DFT results

DFT-HSE06 gives cobalt substituting for boron (Co_B) in cubic BAs (most stable configuration of each charge state) (remark: not checked against measurements) a defect relaxation volume for q = 0 of 11.9 Å^3, a lower bound over defect orientations of the formation energy change per unit tensile biaxial strain in the (001) plane, defect charge 0 of -251 meV/%, a largest (most positive or least negative) strain derivative of the formation energy among defect orientations, (001) biaxial tension, q = 0 of -121 meV/%, a minimum ∂E_form/∂ε over orientations, uniaxial tension along [110] with lateral relaxation, charge state 0 of -123 meV/% and a rate of change of the formation energy with uniaxial-stress tensile strain along [110], q = 0, highest value over orientations of -59 meV/%.
DFT-HSE06 gives a complex of aluminum substituting for gallium and a fluorine interstitial (Al_Ga–F_i) in ZnGaInO4 (P2/m, #10) (ordered cation distribution, stable (not metastable) configuration for each charge state) (remark: not checked against measurements) a defect relaxation volume for q = 0 of 6.9 Å^3.
DFT-PBEsol gives a zinc interstitial (Zn_i) in cuprite Cu2O (lowest-energy state along the hop path) (remark: a rival form or path lies close; not checked against measurements) a defect relaxation volume for q = 0 of -2.4 Å^3.
DFT-r2SCAN predicts that a complex of a vacant zinc site and a vacant zinc site (Vac_Zn–Vac_Zn) in sphalerite (ZnS) (most stable configuration of each charge state) (remark: the pair may not be bound; not checked against measurements) has a relaxation volume of the defect with charge -3, electron chemical potential at the VBM of -14.8 Å^3, a relaxation volume in charge state -3 with the Fermi level at the conduction band minimum of -42.9 Å^3, a (dE_f/dε_∥)_min over orientations, (001) biaxial strain, tension positive, q = -3, EF = E_VBM of 53 meV/%, a maximum dE_f/dε over defect orientations for biaxial tensile strain in the (001) plane, q = -3, EF at the VBM of 68 meV/%, a lowest slope of formation energy vs. tensile strain among defect orientations, uniaxial stress along [110], charge -3, Fermi level at the valence band maximum of 18 meV/% and a strain coefficient of the formation energy (tension positive) for uniaxial loading along [110] with free lateral relaxation, most positive over orientations, charge -3, Fermi level at EV of 53 meV/%.